Mn5Ir in Cmmm | r2SCAN | interband ε_2 at 3 eV: 20 | interband ε_2 at 5 eV: 8.2
AgSc5Se8 in F-43m | r2SCAN+rVV10 shifted to the HSE06 gap | zero-frequency electronic refractive index: 2.68 | ε_∞: 7.19 | refractive index at 589 nm: 3.01 | photon energy hν at the 1 per micron onset of direct absorption: 2.37 eV | calculated onset energy in excess of the band gap E_g: 0.29 eV | photon energy hν at the 10 per micron onset of direct absorption: 2.97 eV
ScHf3 in P63/mmc | r2SCAN | spectral position of the reflectivity minimum: 650 nm | minimum reflectance of the dip: 48 %
Eu3SnI8 in R-3m | r2SCAN+rVV10 | average partial charge on europium by Bader partitioning: 1.46 e | average partial charge on tin by Bader partitioning: 0.98 e | average partial charge on iodine by Bader partitioning: -0.67 e
MgMn2AsO4 in C2/c | r2SCAN+U | crystallographic density D_x: 4.89 g/cm^3
MgCoPd6 in P4/mmm | r2SCAN | V/N: 14.7 A^3/atom
TiCoRhCu in Pmmm | r2SCAN | heat of formation: -0.37 eV per atom
Cd2ClF3 in Cmcm | r2SCAN shifted to the HSE06 gap | refractive index n along [100] at λ = 589 nm: 1.62 | RI at 589 nm (along b): 1.71 | refractive index for 589 nm light polarised parallel to the c-axis: 1.69
NaGaH4 in Cmcm | r2SCAN + spin-orbit coupling | r2SCAN gap with SOC: 5.33 eV
Ti6GaSb in Amm2 | r2SCAN | magnitude of e²qQ/h at the Sb site: 56.5 MHz | maximum antimony nuclear quadrupole resonance (NQR) frequency: 16.9 MHz
Na3AsSe3 in P2_13 | r2SCAN+rVV10 | As–Se nearest-neighbor distance: 2.41 Å | Na–Se nearest-neighbor distance: 2.94 Å
C14H11NO2 in P-1 | r2SCAN+rVV10 | m_h at 7° to the (001) plane normal: 3.1 mₑ | effective mass of holes at an angle of 5° to [1−10]: 17 mₑ | effective mass of holes at an angle of 8° to [110]: 39 mₑ